Simulation summary

bare Ge(100), with buckled dimers (p(2×2)), surface Ge atom (bonded to 3 Ge, and to Si of the adsorbate; 0.4 Å below the adsorbate-free surface's top heavy atom) beside reacted SiH3Cl (split into SiH3 (on Ge) and Cl (on Ge)), coverage 0.78 per nm² / HSE06 ΔSCF on r²SCAN+rVV10 geometries (remark: its lab check passed, but had no case like this; a 3p hole stands in for the 3d one; other products may be lower) / binding energy Eb of the germanium 3d5/2 level with respect to the vacuum level of the surface without adsorbates (calibrated to one measured line): 33.88 eV / ΔBE(Ge 3d5/2) vs. the substrate peak: 0.06 eV